compound  space group  theory  remark  result  experiment
tetragonal perovskite barium titanate  -  DFT (PBE)  -  ⟨ε_∞⟩ 5.900; direction-averaged n(0) 2.429  electronic permittivity = 5.4, refractive index = 2.365 (at 546 nm)
dolomite-type CaB2SnO6  -  DFT (PBEsol)  -  ⟨ε_∞⟩ 3.326; direction-averaged n(0) 1.824; Δn (n_e − n_o) -0.145  refractive index = 1.66 (nordenskiöldine, at 589 nm, along c), size of the birefringence = 0.118 (nordenskioldine)
Mg3ZnS2O2  Cmmm, orthorhombic  DFT (PBEsol)  -  ⟨ε_∞⟩ 5.195; direction-averaged n(0) 2.279  -
TiGe2O6  C2, monoclinic  DFT (PBEsol)  -  ⟨ε_∞⟩ 3.263; direction-averaged n(0) 1.806  -
SnHfGeSiO8  P2, monoclinic  DFT (PBE)  -  ⟨ε_∞⟩ 4.556; direction-averaged n(0) 2.135  -
Bi2SeS2  Pnma, orthorhombic  DFT (r2SCAN)  -  ⟨ε_∞⟩ 11.76; direction-averaged n(0) 3.429  -
Ga2Te2S  Cc, monoclinic  DFT (PBE)  doubtful  ⟨ε_∞⟩ 8.968; direction-averaged n(0) 2.995  -
MgCdZn2O4  Amm2, orthorhombic  DFT (PBEsol)  doubtful  ⟨ε_∞⟩ 5.096; direction-averaged n(0) 2.257  -
Ge2TiSiN4O2  P1, triclinic  DFT (PBEsol)  -  ⟨ε_∞⟩ 4.386; direction-averaged n(0) 2.094  -
sodium chloride  -  PBE+D3(BJ)  -  ⟨ε_∞⟩ 2.491; direction-averaged n(0) 1.578; Δn (n_e − n_o) 0.000  electronic permittivity = 2.25 (NaCl structure, square of refractive index), refractive index = 1.5443 (visible light)
zinc-blende SnC  F-43m  DFT (PBE)  doubtful  ⟨ε_∞⟩ 11.19; direction-averaged n(0) 3.345  -
ScIn2Al3N6  P3m1, trigonal  DFT (PBE)  doubtful  ⟨ε_∞⟩ 6.310  -
zinc selenide  -  DFT-LDA  doubtful  ⟨ε_∞⟩ 7.507; direction-averaged n(0) 2.740  electronic permittivity = 5.9 (cubic), refractive index = 2.44 (in the infrared)
Y3GaO6  R3  DFT (PBEsol)  -  ⟨ε_∞⟩ 4.359; direction-averaged n(0) 2.088; Δn (n_e − n_o) -0.062  -
ZnHfO3  R3c, rhombohedral  DFT (PBE)  -  ⟨ε_∞⟩ 4.723; direction-averaged n(0) 2.173; Δn (n_e − n_o) -0.028  -
Cs4BrCl3  Im-3m, cubic  DFT (PBEsol)  -  ⟨ε_∞⟩ 3.028; direction-averaged n(0) 1.740; Δn (n_e − n_o) 0.000  -
yttrium scandate  R3c, rhombohedral  DFT (PBE)  -  ⟨ε_∞⟩ 4.494; direction-averaged n(0) 2.120; Δn (n_e − n_o) -0.069  -
La2AlGaO6  R-3, rhombohedral  DFT (PBEsol)  -  ⟨ε_∞⟩ 4.763; direction-averaged n(0) 2.183; Δn (n_e − n_o) -0.041  -
Al2PAs  Pm  DFT-LDA  -  ⟨ε_∞⟩ 8.951; direction-averaged n(0) 2.992  -
PbSi2N4  Cc, monoclinic  DFT (PBE)  doubtful  ⟨ε_∞⟩ 7.192  -
cubic perovskite MgRbF3  Pm-3m, cubic  DFT (PBE)  -  ⟨ε_∞⟩ 2.187; direction-averaged n(0) 1.479; Δn (n_e − n_o) 0.000  -
Sr4TeS3  Pm-3m  DFT (PBEsol)  -  ⟨ε_∞⟩ 5.226; direction-averaged n(0) 2.286; Δn (n_e − n_o) 0.000  -
Na3SbSe3S  R3m  DFT (r2SCAN)  -  ⟨ε_∞⟩ 4.966; direction-averaged n(0) 2.229  -
TiSiN2O  Cc, monoclinic  DFT (PBEsol)  -  ⟨ε_∞⟩ 4.826; direction-averaged n(0) 2.197  -
MgZnTe2  P3m1, trigonal  DFT (PBEsol)  doubtful  ⟨ε_∞⟩ 7.218; direction-averaged n(0) 2.687  -
Cs2PdHgI6  I4/mmm, tetragonal  DFT (PBE)  doubtful  ⟨ε_∞⟩ 6.447; direction-averaged n(0) 2.539  -
AlInGa2Zn2O8  C2/m, monoclinic  DFT (PBEsol)  -  ⟨ε_∞⟩ 4.155; direction-averaged n(0) 2.038  -
Sn2GeSiO8  Pm, monoclinic  DFT (PBEsol)  -  ⟨ε_∞⟩ 4.335; direction-averaged n(0) 2.082  -
Cu3NbSeS3  R3m  DFT (PBE)  -  ⟨ε_∞⟩ 6.619; direction-averaged n(0) 2.573  -
Li6AsPO8  Pm, monoclinic  DFT (PBEsol)  -  ⟨ε_∞⟩ 2.713; direction-averaged n(0) 1.647  -
CuAgAl2S4  I-4, tetragonal  DFT (PBE)  -  ⟨ε_∞⟩ 6.258; direction-averaged n(0) 2.502  -
BaSrZr2O6  I-42m, tetragonal  DFT (PBEsol)  -  ⟨ε_∞⟩ 4.821; direction-averaged n(0) 2.196; Δn (n_e − n_o) 0.027  -